## gaseous Nb(NMe2), name: (dimethylamido)niobium
binary-encounter-Bethe (BEB) theory on G0W0 levels//ωB97X-D3(BJ) results
remark: not checked against measurements
Maxwellian-averaged ionization rate coefficient at an electron temperature of 2 eV: 2.9e-15 m³/s
Maxwellian-averaged ionization rate coefficient at an electron temperature of 3 eV: 1.2e-14 m³/s
Maxwellian-averaged ionization rate coefficient at an electron temperature of 5 eV: 4.7e-14 m³/s
Maxwellian-averaged ionization rate coefficient at an electron temperature of 10 eV: 1.6e-13 m³/s

## gaseous In(OEt)3, name: triethoxoindium
binary-encounter-Bethe (BEB) theory on Hartree-Fock orbitals with an ωB97M-V threshold results
remark: not checked against measurements
Maxwellian-averaged ionization rate coefficient at an electron temperature of 2 eV: 5.3e-16 m³/s

## gaseous TiCl3(OtBu), name: (tert-butoxo)trichlorotitanium
binary-encounter-Bethe (BEB) theory on Hartree-Fock orbitals with an ωB97M-V threshold results
remark: not checked against measurements
Maxwellian-averaged ionization rate coefficient at an electron temperature of 2 eV: 2.8e-16 m³/s
Maxwellian-averaged ionization rate coefficient at an electron temperature of 3 eV: 3e-15 m³/s

## gaseous Hf(OMe)4(PMe3), name: tetramethoxo(trimethylphosphine)hafnium
binary-encounter-Bethe (BEB) theory on Hartree-Fock orbitals with an ωB97M-V threshold results
remark: not checked against measurements
Maxwellian-averaged ionization rate coefficient at an electron temperature of 2 eV: 6.6e-16 m³/s
Maxwellian-averaged ionization rate coefficient at an electron temperature of 3 eV: 5.4e-15 m³/s
Maxwellian-averaged ionization rate coefficient at an electron temperature of 5 eV: 3.7e-14 m³/s
Maxwellian-averaged ionization rate coefficient at an electron temperature of 10 eV: 2.1e-13 m³/s

## gaseous AlMe2(vinyl), name: dimethyl(vinyl)aluminium
binary-encounter-Bethe (BEB) theory on G0W0 levels//ωB97X-D3(BJ) results
remark: not checked against measurements
Maxwellian-averaged ionization rate coefficient at an electron temperature of 2 eV: 4.1e-16 m³/s
Maxwellian-averaged ionization rate coefficient at an electron temperature of 3 eV: 3.4e-15 m³/s
Maxwellian-averaged ionization rate coefficient at an electron temperature of 5 eV: 2.2e-14 m³/s
Maxwellian-averaged ionization rate coefficient at an electron temperature of 10 eV: 1.1e-13 m³/s

## gaseous SnHBr2, name: dibromohydridotin
binary-encounter-Bethe (BEB) theory on G0W0 levels//ωB97X-D3(BJ) results
remark: not checked against measurements
Maxwellian-averaged ionization rate coefficient at an electron temperature of 2 eV: 5.4e-16 m³/s
Maxwellian-averaged ionization rate coefficient at an electron temperature of 3 eV: 4.2e-15 m³/s
Maxwellian-averaged ionization rate coefficient at an electron temperature of 5 eV: 2.5e-14 m³/s
Maxwellian-averaged ionization rate coefficient at an electron temperature of 10 eV: 1.1e-13 m³/s

## gaseous AuF2, name: gold difluoride
binary-encounter-Bethe (BEB) theory on Hartree-Fock orbitals with an ωB97M-V threshold results
remark: not checked against measurements; its ionization threshold is unsure
Maxwellian-averaged ionization rate coefficient at an electron temperature of 2 eV: 2.3e-17 m³/s
Maxwellian-averaged ionization rate coefficient at an electron temperature of 3 eV: 3.4e-16 m³/s

## gaseous SiCl3(dmp), name: trichloro(3-dimethylaminopropyl)silane
binary-encounter-Bethe (BEB) theory on G0W0 levels//ωB97X-D3(BJ) results
remark: not checked against measurements
Maxwellian-averaged ionization rate coefficient at an electron temperature of 2 eV: 6e-16 m³/s
Maxwellian-averaged ionization rate coefficient at an electron temperature of 3 eV: 5.4e-15 m³/s
Maxwellian-averaged ionization rate coefficient at an electron temperature of 5 eV: 3.8e-14 m³/s
Maxwellian-averaged ionization rate coefficient at an electron temperature of 10 eV: 2.1e-13 m³/s

## gaseous SnCl2I2, name: dichlorodiiodotin
binary-encounter-Bethe (BEB) theory on G0W0 levels//ωB97X-D3(BJ) results
remark: not checked against measurements
Maxwellian-averaged ionization rate coefficient at an electron temperature of 2 eV: 6.7e-16 m³/s
Maxwellian-averaged ionization rate coefficient at an electron temperature of 3 eV: 5.7e-15 m³/s
Maxwellian-averaged ionization rate coefficient at an electron temperature of 5 eV: 3.6e-14 m³/s
Maxwellian-averaged ionization rate coefficient at an electron temperature of 10 eV: 1.7e-13 m³/s

## gaseous Ge(SiH3)2, name: bis(silyl)germanium
binary-encounter-Bethe (BEB) theory on G0W0 levels//ωB97X-D3(BJ) results
remark: not checked against measurements
Maxwellian-averaged ionization rate coefficient at an electron temperature of 2 eV: 8.2e-16 m³/s
Maxwellian-averaged ionization rate coefficient at an electron temperature of 3 eV: 5.5e-15 m³/s
Maxwellian-averaged ionization rate coefficient at an electron temperature of 5 eV: 3e-14 m³/s
Maxwellian-averaged ionization rate coefficient at an electron temperature of 10 eV: 1.3e-13 m³/s

## gaseous CrCp(CO)(NO), name: carbonyl(cyclopentadienyl)(nitrosyl)chromium
binary-encounter-Bethe (BEB) theory on Hartree-Fock orbitals with an ωB97M-V threshold results
remark: not checked against measurements; its ionization threshold is unsure; spin-contaminated
Maxwellian-averaged ionization rate coefficient at an electron temperature of 2 eV: 6.8e-16 m³/s
Maxwellian-averaged ionization rate coefficient at an electron temperature of 3 eV: 4.3e-15 m³/s
Maxwellian-averaged ionization rate coefficient at an electron temperature of 5 eV: 2.4e-14 m³/s
Maxwellian-averaged ionization rate coefficient at an electron temperature of 10 eV: 1.2e-13 m³/s

## gaseous CF2I, name: difluoroiodomethyl radical
binary-encounter-Bethe (BEB) theory on G0W0 levels//ωB97X-D3(BJ) results
remark: not checked against measurements
Maxwellian-averaged ionization rate coefficient at an electron temperature of 2 eV: 2.5e-16 m³/s
Maxwellian-averaged ionization rate coefficient at an electron temperature of 3 eV: 2e-15 m³/s
Maxwellian-averaged ionization rate coefficient at an electron temperature of 5 eV: 1.2e-14 m³/s
Maxwellian-averaged ionization rate coefficient at an electron temperature of 10 eV: 6.1e-14 m³/s